Formula	System	Functional	Computed smallest direct gap [eV]
molybdenum ditelluride	ultrathin sheet	HSE	1.684
monoclinic cesium bisulfate	biaxial ε∥ = -0.5%, (100) plane	HSE06@PBE	7.211